According to HISS, a near-interface O dangling bond (one Si back-bond) for SiO$_2$ on Si$_{0.5}$Ge$_{0.5}$(001) biaxially strained to the Si lattice constant (5.3 Å into the amorphous SiO2 from interface 1, total charge 0, reaction: O-H + H′2 → O-H′ + HH′) (remark: one path at one site in one model; the reactants have a lower arrangement; the same calculation in HSE06 missed its lab check) has a forward activation energy of 3.02 eV. At the r²SCAN+rVV10 level, missing O atom near the interface of amorphous HfO$_2$ with amorphous SiO$_2$, atomistic model 2 (5.3 Å into the amorphous SiO2 from interface 1, total charge 0, reaction: Si-Si + H2O → Si-OH + H-Si) (remark: one path at one site in one model; not checked against measurements) shows a forward activation energy of 0.98 eV, a reverse energy barrier of 2.79 eV and an E$_{FS}$ − E$_{IS}$ of -1.81 eV. According to r2SCAN, an N vacancy near the interface of a Si$_3$N$_4$ layer on the polar faces of Al$_{0.25}$Ga$_{0.75}$N (0.8 Å into the Al0.25Ga0.75N from interface 2, the N face, (000-1), of Al0.25Ga0.75N against Si3N4, total charge +1, reaction: the N vacancy + H2 → 2 H on its cations) (remark: one path at one site in one model; the start was held apart, and is no minimum; the H2 is bound to the site; a doubtful saddle; no saddle lies above both ends; the climb out of an intermediate well exceeds this barrier; more than one step, with one saddle converged; not checked against measurements) has a forward activation energy of 0.00 eV. According to RPBE, a Si dangling bond (backed by three Si, a centre of the Pb family) near the interface of SiO$_2$ on Si(001) (0.9 Å into the Si from interface 1, total charge 0, reaction: Si-Cl + H2O → Si-OH + HCl) (remark: one path at one site in one model; not checked against measurements) has a forward activation energy of 1.61 eV.